We ran LAK on Pb3SrSb2O (space group No. 44) (remark: doubtful: it includes the strain energy of another functional's geometry) and found that its alloy formation enthalpy from the I4mm parent compounds Sr4Sb2O and Pb4Sb2O is -53.19 meV/atom.